Crystal	Symmetry	System	Method	Remark	Result
bulk ZrF4 crystal	C2/c	etch reaction ZrF4(s) + CH3COOH(g) → ZrF3(CH3COO)(g) + HF(g)	RPBE//r2SCAN+rVV10	only r2SCAN+rVV10 has a lab check's verdict	overall reaction energy, normalised to the number of atoms removed 0.71 eV
bare Ta(110)	-	surface Ta atom (bonded to H and 10 Ta, and to C of the adsorbate; 0.1 Å above the adsorbate-free surface's top heavy atom; one of 5 alike) beside reacted AlMe3 (split into C2H5Al (on Ta), H (on Ta) and CH3 (on Ta)), coverage 0.81 per nm²	r2SCAN on r2SCAN+rVV10 geometries	other products may be lower	Bader atomic charge q(Ta) in the electronic ground state 0.12 e; Q_Bader of Ta (final state, incl. core-hole charge) -0.58 e; spread of the Ta 4f7/2 initial-state shifts across like atoms (highest minus lowest) 0.33 eV
reaction Al(CH3)* → Al* + CH3* on Al/Rh-terminated RhAl(110) precovered with 5.9 Al(CH3) per nm²	-	slab area 1.01 × 10⁻¹⁴ cm² per cell	harmonic transition-state theory on RPBE//rev-vdW-DF2	the layer rearranges into a higher form than its reference, and a lower one may exist; the barrier may be too high, as the path starts above the reactants' lowest state; the saddle has no imaginary mode on a rigid slab	log10(k_rev/s⁻¹) at 300 °C, per site at unit coverages 10.9
unsupported (100) nanosheet comprising 6 cationic layers of antipolar Pbca-HfO2	-	indices based on a 10.0 × 5.2 × 5.0 Å unit cell, F substituted for 2 O per 26 Å² on each face, 2 F per O removed	LDA on r2SCAN+rVV10 geometries	not checked against measurements; the bare film is only metastable	reaction energy relative to the bare film per O replaced by 2 F, consuming HF and releasing H2O (negative if favorable) -2.617 eV
ZnTe (zinc telluride)	-	pair made of a vacancy on the Te sublattice and P on the Te site (VTe–PTe), global-minimum configuration found for each charge state	DD-r2SCAN	not checked against measurements	minimum principal component of the elastic dipole tensor, charge state +1, Fermi level at the valence band maximum (positive for expansion) 1.3 eV; second-largest principal value of the elastic dipole tensor P_ij at q = +1 with the Fermi level at the valence band edge (positive sign for expansion) 1.4 eV; P_1 in the +1 charge state for E_F = E_v (elastic dipole principal values ordered P_1 ≥ P_2 ≥ P_3, positive for dilatation of the crystal) 2.6 eV
amorphous MgSiO3	-	one Ar atom	r2SCAN+rVV10	not checked against measurements; a learned potential made the glass; in some cells a lower path may be missing, or one of the path's saddles is unconfirmed, so the barrier may be too low	median percolation barrier for permeation through 5 glass cells, each measured from the free gas 3.40 eV; ZPVE-corrected permeation energy barrier (top of the easiest percolation path through the glass, free gas taken as zero, median over 5 cells) 3.43 eV; migration barrier from the lowest-energy site to the highest saddle point on the most favorable path through the glass, median across 5 simulation cells 2.80 eV; activation energy for diffusion with ZPE correction (peak of the most favourable route through the glass, measured from the lowest-energy site, median across 5 cells) 2.81 eV
gaseous GeEt	-	name: ethylgermanium	binary-encounter-Bethe (BEB) theory on G0W0 levels//ωB97X-D3(BJ)	not checked against measurements	σ_ion (total, electron impact, 8 eV) 0.271 Å²; σ_ion (total, electron impact, 10 eV) 0.946 Å²; σ_ion (total, electron impact, 12 eV) 1.75 Å²; σ_ion (total, electron impact, 15 eV) 3.07 Å²; σ_ion (total, electron impact, 20 eV) 5.55 Å²; σ_ion (total, electron impact, 30 eV) 8.64 Å²
sinoite (disilicon dinitride oxide)	-	pair made of a vacancy on the Si sublattice and F on the O site (VSi–FO), charge state -1, C1 symmetry	HSE06 at r2SCAN's lattice	-	F–Si bond length at the defect 1.577 angstrom
Al3Lu	Pm-3m	interstitial O next to a vacancy of Lu	RPBE	not checked against measurements	defect formation energy relative to the lowest-energy O site at the Al-rich limit where a native defect becomes spontaneous 0.00 eV; defect formation energy relative to the lowest-energy O site at the Lu-rich limit where a native defect becomes spontaneous 2.29 eV; ΔE_f relative to the most stable O site (midpoint chemical potentials) 1.05 eV
Ga2O3 with an amorphous structure	-	O atom (bonded to 3 Ga; 2.85 Å from the defect) at an O vacancy (charge 0; the missing O was bonded to 3 Ga; nearest metals Ga at 1.5 Å, Ga at 1.6 Å, Ga at 2.1 Å, Ga at 3.2 Å and Ga at 3.4 Å)	r²SCAN	not checked against measurements; a learned potential made the glass; with the core hole its sign may differ	initial-state O 1s core-level shift (CLS) from the mean O binding energy in the defect-free film -0.17 eV; initial-state O 1s core-level binding energy shift relative to the same atom in the defect-free structure -0.20 eV
Si(111), with one Br on each top Si atom	-	etch step (*Si)3SiBr + H2O(g) + H2O(g) → (*Si)3Si(OH) + HBr(g) + H2O(g) (H2O replacing Br, with a second H2O as the proton's relay), 1.15 nm² cell	transition-state theory on rev-vdW-DF2//r2SCAN+rVV10	r2SCAN+rVV10 missed its lab check on barriers	common logarithm of the rate coefficient in s⁻¹ for crossing the barrier from the adsorbed state at 25 °C -15.7; common logarithm of the rate coefficient in s⁻¹ for crossing the barrier from the adsorbed state at 250 °C -5.8; common logarithm of the rate coefficient in s⁻¹ for crossing the barrier from the adsorbed state at 600 °C -0.7
α-alumina	R-3c	Ca on the Al site (CaAl), charge +2, spin 3/2, about C3 symmetry, nucleus: Al with 6 O at 1.85 to 1.97 Å, 1.88 Å from the atom with the most spin, mean of 3 alike	DD-PBE0 on HSE06 geometries	the ground state is unsure; the isotropic part lacks core polarization	²⁷Al Fermi contact coupling A_iso -3.92 MHz; ²⁷Al anisotropic hyperfine constant b (A∥ = a + 2b) 0.26 MHz
hexagonal Os (osmium)	P63/mmc	freestanding 0.65 nm thick membrane with (0001) surface orientation, made, slab of 3 atomic layers, ordered H adlayer (7.7 atoms/nm²) on the top surface	r²SCAN	not checked against measurements	energy of adsorption per hydrogen atom from 1/2 H2, negative when bound, neglecting zero-point vibrations -0.44 eV
antipolar orthorhombic (Pbca) ZrO2 doped with 6.25 cat.% Ca, charge-compensated by oxygen vacancies on 3.12% of the O sites	-	in-plane lattice fixed to the polar phase's (111) plane at -2% biaxial strain, most stable orientation of this phase, one Zr30Ca2O62 special quasirandom structure	r2SCAN+rVV10	-	average AIM (Bader) charge of Ca 1.59 e; average AIM (Bader) charge of Zr 2.68 e; average AIM (Bader) charge of O -1.35 e
Pt(111)/w-AlN(0001)/Pt(111) capacitor in short circuit	-	8 cation planes thick, fcc Pt strained to fit the film, abrupt single-domain model, with 1/3 N added for each outermost cation at its top interface, polarized away from the top interface, planes counted from the interface that the polarization points away from	r2SCAN+rVV10	not checked against measurements; an electrode reconstructed	out-of-plane polar cation–anion displacement δ_z in cation plane 1 0.54 angstrom; out-of-plane polar cation–anion displacement δ_z in cation plane 2 0.60 angstrom; out-of-plane polar cation–anion displacement δ_z in cation plane 3 0.60 angstrom; out-of-plane polar cation–anion displacement δ_z in cation plane 4 0.60 angstrom; out-of-plane polar cation–anion displacement δ_z in cation plane 5 0.60 angstrom; out-of-plane polar cation–anion displacement δ_z in cation plane 6 0.60 angstrom
Si–C bond cleavage by aqueous HF2⁻ in the low-k organosilicate cluster model Si(CH3)(OH)2-CH3	-	3 additional explicit waters, 1 M etchant, alternative (not the lowest) path, dissociative mechanism	DLPNO-CCSD(T)/CBS//B3LYP-D4 plus ωB97M-V/SMD solvation	this method missed its lab check; rough, as a constrained structure stands in for a saddle	Δ‡G at 25 °C (greatest increase from the reactants or any preceding local minimum) 189.3 kJ/mol
one hydrogen atom adsorbed on a 1T-phase ZrS2 monolayer	-	-	PBEsol	the same calculation in r2SCAN+rVV10 missed its lab check on barriers	lowest-barrier direction's hop activation energy 0.418 eV
silicon dangling bond back-bonded to three O atoms with an Cl atom added, near the interface of SiO2 on silicon(001) (model 2)	-	in the amorphous SiO2, 2.6 Å away from interface 1	HISS	one site in one model; the site was built around H, so may be tight; a lower structure may be missing; not checked against measurements	passivation energy E_pass vs. molecular Cl2 (E_F = E_v + E_g/2 of Si, exothermic if negative) -3.42 eV; passivation reaction energy ΔE_r (products minus reactants, HCl source, 1/2 H2 by-product, E_F at mid-gap of Si) -2.40 eV
rhenium diffusion along the Σ5 (210)[001] symmetric tilt grain boundary in fcc rhodium	-	-	r²SCAN	this method missed its lab check	sum of migration energy along [001] and any defect formation energy 2.25 eV; sum of migration energy along [1-20] and any defect formation energy 2.63 eV
SiO2(101) (α-cristobalite, 4.9 single silanols/nm²)	-	reaction O-Zr(NMe2)3* + N2H4 → O-Zr(NMe2)2(NHNH2)* + HNMe2 (co-reactant's ligand exchange; following O-H* + Zr(NMe2)4 → O-Zr(NMe2)3* + HNMe2; the grafted Zr is bonded to one O and one OH of the surface), simulation box cross-sectional area: 1.63 nm2	r2SCAN+rVV10	this method missed its lab check on barriers; a barrierless path may exist; the starting surface has a lower form	barrier height ΔE‡ referenced to the adsorbed reactant state 0.69 eV; energy of the transition state with respect to the infinitely separated reactants -0.29 eV
nitrogen substituting for oxygen together with added hydrogen near the amorphous SiO2/amorphous InGaZnO4 interface	-	in the amorphous SiO2, 1.3 Å away from interface 1	HISS	one site in one model; not checked against measurements	binding energy of H relative to a free H atom (positive if bound), charge state 0 before and after binding 5.09 eV; binding energy of H relative to a free H atom (positive if bound), Fermi level at midgap of amorphous InGaZnO4 5.09 eV; binding energy of H relative to a free H atom (positive if bound), Fermi level at the CBM of amorphous InGaZnO4 4.01 eV
a free-standing (001) film of 6 cation layers cut from polar orthorhombic (Pca21) ZrO2	-	polar axis c, 1×2 cell, with 2 × (OH⁻ added on the positive face and H⁺ added on the negative face), doped with 2 Gd for Zr and 1 O vacancy per 53 Å² cell, dopants in the outermost cation layer at the polarization's negative face	PBEsol on r2SCAN+rVV10 geometries	the same calculation in r2SCAN+rVV10 missed its lab check; includes a lasting rearrangement of the host; the doped film is only metastable with the dopants in the middle; includes a rearrangement of a face with the dopants in the middle	E_seg relative to the slab center (negative favors segregation) -0.234 eV per Gd
Ge-H bond cleavage of cluster GeH2(GeH3)-H (Ge model) by OH⁻(aq) with N(CH3)4⁺(aq)	-	direct mechanism with no adduct intermediate, 3 additional explicit waters, preformed etchant complex at 1 mol/L	PBE0-D3(BJ)/SMD//B3LYP-D4	this method missed its lab check; in ωB97M-V/SMD it lies below a neighboring minimum, so is no barrier from that side	ΔG‡(TS2, H transfer) measured from the separated reactants at 25 °C 102.1 kJ/mol
TaH3(CH3O)2 + BH3 → TaH4(CH3O) + BH2OCH3 (gas-phase ligand exchange)	-	-	collision-limit rate theory on ωB97M-V//ωB97X-D3(BJ)	not checked against measurements; no saddle was found, and the real rate may be far lower; the pair may be trapped as a complex	upper bound on log10(k_∞/cm³ molecule⁻¹ s⁻¹) at 100 °C -15.9; upper bound on log10(k_∞/cm³ molecule⁻¹ s⁻¹) at 200 °C -14.2; upper bound on log10(k_∞/cm³ molecule⁻¹ s⁻¹) at 300 °C -13.1; upper bound on log10(k_∞/cm³ molecule⁻¹ s⁻¹) at 400 °C -12.3
1T-hafnium disulfide	P-3m1	Er on the Hf site (ErHf), best-case growth conditions for incorporation, μ_Er = -5.71 eV and μ_Hf = -5.1 eV with the elemental standard states as zero	r2SCAN+rVV10 with HSE06 band edges + a hydrogenic model with r2SCAN's band mass	the guest's 4f shell is frozen; not checked against measurements	energy of formation for net charge 0 with the electron chemical potential at the VBM 1.44 eV
product complex for the gas-phase ligand-exchange reaction WOF4 + In(CH3)3 → WO(CH3)F3 + In(CH3)2F	-	multiplicity: singlet	r2SCAN-D4//ωB97X-D3(BJ) (ωB97X-V for some structures)	not checked against measurements	relative enthalpy ΔH at 298 K (isolated reactants taken as zero) -118.6 kJ/mol
reaction SiH3CH3* → CH3* + SiH3* on Ni-terminated δ-Ni2Si(100) (axes b < a < c) precovered with 5.7 CO per nm²	-	slab area 1.05 × 10⁻¹⁴ cm² per cell	harmonic transition-state theory on r2SCAN+rVV10//rev-vdW-DF2	the same calculation in rev-vdW-DF2 missed its lab check on clean surfaces' barriers; the layer rearranges into a higher form than its reference, and a lower one may exist; only an estimate, as no saddle converged	log10 of the forward rate coefficient in s⁻¹ at 200 °C -7.4; log10 of the forward rate coefficient in s⁻¹ at 300 °C -4.0; log10 of the forward rate coefficient in s⁻¹ at 400 °C -1.6; log10(k_rev/s⁻¹) at 300 °C, per site at unit coverages -1.1; log₁₀ of the reaction probability per gas-surface collision at 300 °C, without blocking by the layer -6.7
aqueous complexation reaction [Au(C3H4N2)(H2O)3]3+ + C3H4N2 = [Au(C3H4N2)2(H2O)2]3+ + H2O	-	ligand, in any protonation state: imidazole	ωB97M-V/C-PCM//B3LYP-D4 with no outer waters	the same calculation in ωB97M-V/SMD missed its lab check	log K for binding at 25 °C 25.5
arsenic vacancy near the interface between HfO2 and In-terminated InAs(001)	-	site 5.0 Å inside InAs from interface 1, where the upper (001) face of InAs, terminated by cations, meets HfO2, with 4 In nearest neighbours	TASK	one site in one model; one charge is only metastable; the same calculation in HSE06 missed its lab check	energy of the +3/+1 transition level relative to the valence-band edge of InAs -0.17 eV; energy of the +2/+1 transition level relative to the valence-band edge of InAs -0.48 eV; energy of the +1/0 transition level relative to the valence-band edge of InAs 0.59 eV; energy of the -1/-2 transition level relative to the valence-band edge of InAs 1.20 eV
the aqueous cleavage of the Si-O bond of Si(OH)3-OH by acid hydrolysis with H3O⁺	-	1 further explicit water, etchant at 1 mol/L, associative path	LC-ωPBE-D3(BJ)/SMD//B3LYP-D4	this method missed its lab check; the change with temperature is unreliable; with so few waters the barrier may be far off	decadic logarithm of the Eyring–Polanyi rate per bond in s⁻¹ at 80 °C with etchant at 1 mol dm⁻³ 2.9; decadic logarithm of the Eyring–Polanyi rate per bond in s⁻¹ at 160 °C with etchant at 1 mol dm⁻³ 3.3
the reactant complex of the gas-phase oxidative addition PtCl2(CO)2 + HF → PtHCl2F(CO)2	-	singlet	r2SCAN-D4//ωB97X-D3(BJ)	not checked against measurements	relative enthalpy ΔH at 298 K (isolated reactants taken as zero) -25.8 kJ/mol
wurtzite ZnS with Cd on 16.7% of the cation sites	-	stress-free, one quasi-random Zn40Cd8S48 cell, single domain	PBEsol	not checked against measurements	piezoelectric charge coefficient (d33) 2.8 pm/V; piezoelectric charge coefficient (d31) -1.7 pm/V; piezoelectric charge coefficient (d15) -4.6 pm/V; thin-film piezoelectric coefficient d33,f along c, substrate-clamped 1.65 pm/V